Computed values

| Crystal | Symmetry | Method | Result | experiment |
|---|---|---|---|---|
| Co4IrPd4 | C2/m | DFT-r2SCAN | ρ_calc 11.80 g/cc; atomization energy per atom 4.66 eV/atom; electronic density of states at the Fermi level N(E_F) 0.676 per eV per atom | - |
| La6Ac2O10NF | Pm | DFT-r2SCAN | ρ_calc 7.18 g/cc; energy above the convex hull of competing phases 20 meV/atom; atomization energy per atom 6.74 eV/atom | - |
| GaFe₉Ge₂ | P4/mmm, tetragonal | DFT-r2SCAN | ρ_calc 8.15 g/cc; energy above the convex hull of competing phases 1 meV/atom; atomization energy per atom 4.47 eV/atom; electronic density of states at the Fermi level N(E_F) 0.43 per eV per atom | - |
| Ti₄SrBa₃O₁₂ | I4mm, tetragonal | r²SCAN+rVV10 | ρ_calc 5.84 g/cc; energy above the convex hull of competing phases 5 meV/atom; atomization energy per atom 6.62 eV/atom | - |
| LiSi2N3 | Pbcn | DFT-r2SCAN | ρ_calc 2.98 g/cc; energy above the convex hull of competing phases 11 meV/atom; atomization energy per atom 5.52 eV/atom | - |
| AlPa₂C | P6₃/mmc, hexagonal | DFT-r2SCAN | ρ_calc 10.54 g/cc; energy above the convex hull of competing phases 192 meV/atom; atomization energy per atom 6.22 eV/atom; electronic density of states at the Fermi level N(E_F) 1.47 per eV per atom | - |
| ordered Mg₀.₂Cd₀.₈O | I4/m, tetragonal | DFT-r2SCAN | ρ_calc 7.44 g/cc; energy above the convex hull of competing phases 45 meV/atom; atomization energy per atom 3.57 eV/atom | - |
| ordered Hf₀.₅Ti₀.₅Pd | I4/mmm, tetragonal | DFT-r2SCAN | ρ_calc 10.91 g/cc; energy above the convex hull of competing phases 94 meV/atom; atomization energy per atom 5.37 eV/atom; electronic density of states at the Fermi level N(E_F) 0.80 per eV per atom | - |
| SrGeTeO6 | P312 | DFT-r2SCAN | ρ_calc 5.24 g/cc; energy above the convex hull of competing phases -58 meV/atom; atomization energy per atom 4.75 eV/atom | - |
| Co₃FeGe₄ | R3, rhombohedral | DFT-r2SCAN | ρ_calc 8.82 g/cc; energy above the convex hull of competing phases 134 meV/atom; atomization energy per atom 4.29 eV/atom; electronic density of states at the Fermi level N(E_F) 0.20 per eV per atom | - |
| NaDyPd6O8 | Pm-3 | DFT-r2SCAN | ρ_calc 8.30 g/cc; energy above the convex hull of competing phases -34 meV/atom | - |
| K4(PO4)(OH) | P213 | DFT-r2SCAN | ρ_calc 2.34 g/cc; energy above the convex hull of competing phases 65 meV/atom; atomization energy per atom 4.19 eV/atom | - |
| Ni₈La₁₁Sb₁₁ | C2, monoclinic | r²SCAN+rVV10 | ρ_calc 7.19 g/cc; energy above the convex hull of competing phases 42 meV/atom; atomization energy per atom 4.96 eV/atom | - |
| Y₄N₂SF₂ | R3̄m, rhombohedral | DFT-r2SCAN | ρ_calc 5.37 g/cc; energy above the convex hull of competing phases 50 meV/atom; atomization energy per atom 6.07 eV/atom; electronic density of states at the Fermi level N(E_F) 0.29 per eV per atom | - |
| Sc3B5Sb | P-6m2 | DFT-r2SCAN | ρ_calc 4.44 g/cc; energy above the convex hull of competing phases 82 meV/atom; atomization energy per atom 5.86 eV/atom; electronic density of states at the Fermi level N(E_F) 0.36 per eV per atom | - |
| ReSrO₄ | Cmcm, orthorhombic | DFT-HSE06 | ρ_calc 6.82 g/cc; energy above the convex hull of competing phases 72 meV/atom | - |
| HfAl2Ge | I4/mmm | DFT-PBEsol | ρ_calc 7.57 g/cc; energy above the convex hull of competing phases 12 meV/atom; electronic density of states at the Fermi level N(E_F) 0.40 per eV per atom | - |
| Pt₈Te₇ | R3m, rhombohedral | r²SCAN+rVV10 | ρ_calc 11.40 g/cc; energy above the convex hull of competing phases 116 meV/atom; atomization energy per atom 4.66 eV/atom; electronic density of states at the Fermi level N(E_F) 0.50 per eV per atom | - |
| Mo₃MnNi₂Sr₆O₁₈ | P1̄, triclinic | DFT-r2SCAN | ρ_calc 5.75 g/cc; energy above the convex hull of competing phases 20 meV/atom; atomization energy per atom 5.62 eV/atom | - |
| CrOF | Pmmn, orthorhombic | r²SCAN+U+rVV10 | ρ_calc 4.50 g/cc; energy above the convex hull of competing phases 43 meV/atom | - |
| bismuth oxide (Bi₂O₃) | C2/m, monoclinic | r²SCAN+D4 | ρ_calc 9.38 g/cc | Bi2O3 (α (bismite), P21/c): density 9.371 g/cm³ (298 K, X-ray density) |
| SnIr₂Te | P6̄m2, hexagonal | DFT-r2SCAN | ρ_calc 13.26 g/cc; energy above the convex hull of competing phases 194 meV/atom; atomization energy per atom 5.05 eV/atom; electronic density of states at the Fermi level N(E_F) 0.55 per eV per atom | - |
| Pt₂Co | P3̄m1, trigonal | DFT-r2SCAN | ρ_calc 17.56 g/cc; energy above the convex hull of competing phases 40 meV/atom; atomization energy per atom 5.48 eV/atom; electronic density of states at the Fermi level N(E_F) 0.84 per eV per atom | - |
| tin(IV) pyrophosphate (SnP₂O₇) | P1̄, triclinic | r²SCAN+rVV10 | ρ_calc 3.68 g/cc; energy above the convex hull of competing phases -94 meV/atom; atomization energy per atom 5.33 eV/atom | - |
| Pd₆WTi | P6₃/mmc, hexagonal | DFT-r2SCAN | ρ_calc 12.19 g/cc; energy above the convex hull of competing phases 95 meV/atom; atomization energy per atom 4.95 eV/atom; electronic density of states at the Fermi level N(E_F) 0.70 per eV per atom | - |
| NaFe(CO3)(SeO3) | R3 | r²SCAN+U | ρ_calc 3.79 g/cc; energy above the convex hull of competing phases 58 meV/atom | - |
| GaNi₂Si | P2₁/m, monoclinic | DFT-PBEsol | ρ_calc 7.23 g/cc; energy above the convex hull of competing phases 62 meV/atom; electronic density of states at the Fermi level N(E_F) 0.30 per eV per atom | - |
| Hg₆PbAs₂S₂F₆ | P3m1, trigonal | DFT-r2SCAN | ρ_calc 6.55 g/cc; energy above the convex hull of competing phases 148 meV/atom; atomization energy per atom 2.40 eV/atom | - |
| AlZr₂Si₃ | Amm2, orthorhombic | DFT-r2SCAN | ρ_calc 4.76 g/cc; energy above the convex hull of competing phases 19 meV/atom; atomization energy per atom 5.47 eV/atom; electronic density of states at the Fermi level N(E_F) 0.25 per eV per atom | - |
| Nb2Be17 | P63/mmc | DFT-r2SCAN | ρ_calc 3.35 g/cc; energy above the convex hull of competing phases -31 meV/atom; atomization energy per atom 4.29 eV/atom; electronic density of states at the Fermi level N(E_F) 0.21 per eV per atom | Nb2Be17 (R-3m): density 3.28 g/cm³ (powder, pycnometry) |
| VNiNaO₄ | Imma, orthorhombic | DFT-r2SCAN | ρ_calc 4.37 g/cc; energy above the convex hull of competing phases 24 meV/atom; atomization energy per atom 5.21 eV/atom | - |
| TiLi₃NaTeSe₃ | Pnma, orthorhombic | r²SCAN+rVV10 | ρ_calc 3.42 g/cc; energy above the convex hull of competing phases 34 meV/atom; atomization energy per atom 3.66 eV/atom | - |